Calculated properties

## thermal ALD of Ru on Ru(10-15) from Ru(cymene)(chd), then O2, then H2, doses: 10 Pa for 2 s then 100 Pa for 10 s then 100 Pa for 10 s, with 5 s purges, chd: 1,3-cyclohexadiene, cymene: p-cymene
a mean-field microkinetic model on rev-vdW-DF2 (worse than guessing on published processes) results
remark: this model missed its lab check; every site acts as a step edge in the model; the precursor already loosens a ligand as it lands; the model has no sink for the precursor's carbon, so any that stays limits growth; no growth of Ru; that may be false, as this functional puts deposition too far uphill
net Ru growth per cycle (100 °C): 0.00 atoms/nm²